crystal & space group & theory & ρ [g cm⁻³] & average distance from each atom to its closest neighbor [angstrom] & cell parameter a [angstrom] & unit-cell parameter b [angstrom] & unit-cell edge length c [angstrom] & lattice parameter β (conventional cell) [deg] \\
\hline
ordered Ba$_{0.5}$Sr$_{1.5}$CuO$_{3}$ & C2 & DFT (r2SCAN) & 5.671 & 2.151 & 5.370 & 12.73 & 5.368 & 95.90 \\